[GaF3(H2O)3] dissolved in water (singlet state, octahedral geometry) was studied in ωB97M-V/SMD//B3LYP-D4 with 12 explicit outer waters, where its total intrinsic atomic orbital charge on the outer waters equals 0.21 e.
[Ti(C5H7NO4)(OH)2(H2O)] dissolved in water (octahedral, singlet, ligand bound by 1 amine N and 2 carboxyl O; ligand, in any protonation state: L-glutamate) was studied in ωB97M-V/SMD//B3LYP-D4 with 12 explicit outer waters, where its total intrinsic atomic orbital charge on the outer waters equals 0.05 e.
Within ωB97M-V/SMD//B3LYP-D4 with 12 explicit outer waters, aqueous [Fe(CN)6]⁴⁻ (octahedral, singlet, ligand bound by 6 C; ligand, in any protonation state: cyanide) is found to have a total intrinsic atomic orbital charge on the outer waters of -0.76 e.
the [Fe(NH2OH)3(H2O)3]3+ cation in aqueous media (octahedral, sextet, ligand bound by 3 O on N, protonated at amine N ×3; ligand, in any protonation state: hydroxylamine) was studied in ωB97M-V/SMD//B3LYP-D4 with 12 explicit outer waters, where its total intrinsic atomic orbital charge on the outer waters equals 0.63 e.
Within ωB97M-V/SMD//B3LYP-D4 with 12 explicit outer waters, the [CdF(H2O)5]⁺ cation in water (singlet state, octahedral geometry) is found to have a total intrinsic atomic orbital charge on the outer waters of 0.29 e.
[Sb(C5H7O2)(OH)2] dissolved in water (seesaw, singlet, ligand bound by 2 carbonyl O; ligand, in any protonation state: acetylacetonate) was studied in ωB97M-V/SMD//B3LYP-D4 with 12 explicit outer waters, where its total intrinsic atomic orbital charge on the outer waters equals -0.20 e.
Within ωB97M-V/SMD//B3LYP-D4 with 12 explicit outer waters, aqueous [WO3(C2H4NO2)(OH)]²⁻ (octahedral, singlet, ligand bound by 1 amine N and 1 carboxyl O; ligand, in any protonation state: glycinate) is found to have a total intrinsic atomic orbital charge on the outer waters of -0.56 e.
Within ωB97M-V/SMD//B3LYP-D4 with 12 explicit outer waters, [La(HO2)3(H2O)3] dissolved in water (roughly tricapped trigonal prismatic, singlet, ligand bound by 3 O and 3 OH, protonated at coordinated O ×3; ligand, in any protonation state: peroxide) is found to have a total intrinsic atomic orbital charge on the outer waters of -0.05 e.
aqueous [MoCl2(OH)3(H2O)]⁻ (octahedral, triplet) was studied in ωB97M-V/SMD//B3LYP-D4 with 12 explicit outer waters, where its total intrinsic atomic orbital charge on the outer waters equals -0.14 e.
[Co(C4H4O4)(H2O)5] dissolved in water (octahedral, quartet, ligand bound by 1 carboxyl O; ligand, in any protonation state: succinate) was studied in ωB97M-V/SMD//B3LYP-D4 with 12 explicit outer waters, where its total intrinsic atomic orbital charge on the outer waters equals -0.04 e.
[SnCl4(OH)2]2- (solvent: water) (singlet state, octahedral geometry) was studied in ωB97M-V/SMD//B3LYP-D4 with 12 explicit outer waters, where its total intrinsic atomic orbital charge on the outer waters equals -0.38 e.
Within ωB97M-V/SMD//B3LYP-D4 with 12 explicit outer waters, [Co(H2P2O7)(H2O)4] dissolved in water (octahedral, quartet, ligand bound by 2 phosphoryl O, protonated at phosphoryl O ×2; ligand, in any protonation state: pyrophosphate) is found to have a total intrinsic atomic orbital charge on the outer waters of 0.26 e.
the [Ga(NH3)3(H2O)3]3+ cation in aqueous media (singlet state, octahedral geometry) was studied in ωB97M-V/SMD//B3LYP-D4 with 12 explicit outer waters, where its total intrinsic atomic orbital charge on the outer waters equals 0.67 e.
Within ωB97M-V/SMD//B3LYP-D4 with 12 explicit outer waters, [Cr(NO3)(H2O)5]²⁺(aq) (octahedral, quartet, ligand bound by 1 O; ligand, in any protonation state: nitrate) is found to have a total intrinsic atomic orbital charge on the outer waters of 0.70 e.
Within ωB97M-V/SMD//B3LYP-D4 with 12 explicit outer waters, [Co(C2H4NO2)(H2O)4]²⁺(aq) (octahedral, singlet, ligand bound by 1 amine N and 1 carboxyl O; ligand, in any protonation state: glycinate) is found to have a total intrinsic atomic orbital charge on the outer waters of 0.66 e.
aqueous [Ca(NO3)(H2O)6]⁺ (dodecahedral, singlet, ligand bound by 2 O; ligand, in any protonation state: nitrate) was studied in ωB97M-V/SMD//B3LYP-D4 with 12 explicit outer waters, where its total intrinsic atomic orbital charge on the outer waters equals 0.43 e.